Computed values

Compound & Symmetry & System & Theory & Result \\
\hline
monoclinic C₅NbZr₅ & C2/m, No. 12 & +1.5% [001] uniaxial strain, lateral dimensions fixed & r2SCAN & mean distance to the nearest neighbour 2.288 Å; shortest distance from C to its first shell of neighbours 2.256 Å; longest distance from C to its first shell of neighbours 2.391 Å \\
orthorhombic HfO₈Sn₃ & C222, No. 21 & using the Sn₃GeO₈ cell parameters & HSE06 & mean distance to the nearest neighbour 2.001 Å; mean distance from the Hf site to its 6 nearest neighbours 2.038 Å \\
cubic AgCuF₃ & Pm3̄m, No. 221 & - & r2SCAN & mean distance to the nearest neighbour 2.134 Å; lattice constant a 3.942 Å; mean distance from the Cu site to its 6 nearest neighbours 1.971 Å \\
trigonal Cl₆Mg₂Pb & P3̄1m, No. 162 & +3% biaxial strain parallel to (0001), zero out-of-plane strain & HSE06 & mean distance to the nearest neighbour 2.597 Å; shortest distance from Mg to its first shell of neighbours 2.549 Å; longest distance from Mg to its first shell of neighbours 2.549 Å \\
trigonal Ga₇InSe₆Te₂ & P3m1, No. 156 & +2.4% biaxial strain parallel to (0001), zero out-of-plane strain & HSE06+D3 & mean distance to the nearest neighbour 2.526 Å; shortest distance from Ga to its first shell of neighbours 2.452 Å; longest distance from Ga to its first shell of neighbours 2.632 Å \\
monoclinic Cd₃MgSe₄ & P2₁/m, No. 11 & using the MgCd₃S₄ cell parameters & r2SCAN & mean distance to the nearest neighbour 2.675 Å; mean distance from the Se site to its 6 nearest neighbours 2.701 Å \\
orthorhombic Ga₂Ru & Fddd, No. 70 & using the FeGa₂ cell parameters & HSE06 & mean distance to the nearest neighbour 2.477 Å; mean distance from the Ru site to its 10 nearest neighbours 2.582 Å \\
orthorhombic Ag₄Au₂Pt & Cmmm, No. 65 & using the PtAu₂Cu₄ cell parameters & PBEsol & mean distance to the nearest neighbour 2.592 Å; mean distance from the Ag site to its first shell of neighbours 2.663 Å \\
monoclinic Bi₅Ir₂O₁₂ & C2/m, No. 12 & +2.25% shear deformation between [001] and [010] & r2SCAN & mean distance to the nearest neighbour 2.167 Å; shortest distance from O to its first shell of neighbours 1.977 Å; longest distance from O to its first shell of neighbours 2.475 Å \\
trigonal GaIn₅P₃Sb₃ & P3m1, No. 156 & +2.4% [0001] uniaxial strain, lateral dimensions fixed & r2SCAN & mean distance to the nearest neighbour 2.607 Å; shortest distance from Ga to its first shell of neighbours 2.395 Å; longest distance from Ga to its first shell of neighbours 2.679 Å \\
monoclinic BiGeS & C2/m, No. 12 & using the GeSbS cell parameters & r2SCAN+rVV10 & mean distance to the nearest neighbour 2.415 Å; mean distance from the Bi site to its 2 nearest neighbours 2.775 Å \\
Ti2SnN & P63/mmc & +2% biaxial strain in the (0001) plane, other dimensions held & r2SCAN & mean distance to the nearest neighbour 2.339 Å; shortest distance from N to its first shell of neighbours 2.126 Å; longest distance from N to its first shell of neighbours 2.126 Å \\
trigonal AsSbZn & P3m1, No. 156 & -4.5% biaxial strain parallel to (0001), zero out-of-plane strain & r2SCAN & mean distance to the nearest neighbour 2.628 Å; shortest distance from Sb to its first shell of neighbours 2.777 Å; longest distance from Sb to its first shell of neighbours 2.797 Å \\
orthorhombic S₄Sc₅Se & Immm, No. 71 & -1.5% [100] uniaxial strain, lateral dimensions fixed & r2SCAN & mean distance to the nearest neighbour 2.582 Å; shortest distance from S to its first shell of neighbours 2.551 Å; longest distance from S to its first shell of neighbours 2.636 Å \\
tetragonal Be₂SSe & I4̄2d, No. 122 & -3% biaxial strain parallel to (100), zero out-of-plane strain & HSE06 & mean distance to the nearest neighbour 2.095 Å; shortest distance from S to its first shell of neighbours 2.068 Å; longest distance from S to its first shell of neighbours 2.070 Å \\
tetragonal AuCu₆Pd₂Pt₃ & I4mm, No. 107 & +3% biaxial strain parallel to (100), zero out-of-plane strain & r2SCAN & mean distance to the nearest neighbour 2.654 Å; shortest distance from Cu to its first shell of neighbours 2.640 Å; longest distance from Cu to its first shell of neighbours 2.847 Å \\